DFT results

* Li2PbSnS2Se2 (space group P2), -0.75% biaxial strain in the (001) plane: PET-OMat-S (machine-learned potential) (remark: doubtful: it relaxed to a cell whose proportions differ from the given one's by over 8%) energy relative to the unstrained cell 0.218 meV/atom, mean in-plane stress, positive in tension -0.139 GPa
* Y4SeTe5 (space group C2/m), -1.2% biaxial strain in the (010) plane: MACE-MPA-0 (machine-learned potential) energy relative to the unstrained cell 2.070 meV/atom, mean in-plane stress, positive in tension -0.819 GPa
* Y4Ir3Au (space group P4/mmm), +2% uniaxial strain along [100]: MACE-MPA-0 (machine-learned potential) energy relative to the unstrained cell 1.827 meV/atom, uniaxial stress, positive in tension 1.465 GPa
* Na2BePbP2 (space group P3m1), -3% biaxial strain in the (0001) plane, other dimensions held: LDA energy relative to the unstrained cell 18.64 meV/atom, mean in-plane stress, positive in tension -5.007 GPa
* ZrTiS4 (space group P2/m), -1.5% biaxial strain in the (100) plane: MACE-MPA-0+D3(BJ) (machine-learned potential) energy relative to the unstrained cell 5.177 meV/atom, mean in-plane stress, positive in tension -2.729 GPa
* CrPt7 (space group I4/mmm), +1.5% uniaxial strain along [001]: r²SCAN (remark: doubtful) energy relative to the unstrained cell 2.224 meV/atom
* Sr3Sb2P (space group P-62m), +2.4% shear strain between [1-100] and [11-20]: r²SCAN energy relative to the unstrained cell 1.211 meV/atom, shear stress 0.468 GPa
* Cu2ZnGeSe4 (space group Pmn21), -0.8% biaxial strain in the (100) plane: PBEsol energy relative to the unstrained cell 1.108 meV/atom, mean in-plane stress, positive in tension -0.971 GPa